At the PBEsol level, the (001) facet of ThPo₂Br₂ [C2/m] (13.5-Å-thick slab) (remark: doubtful: the gap is so narrow that the bands may be crossed or inverted) shows a theoretical band gap of 0.0 eV.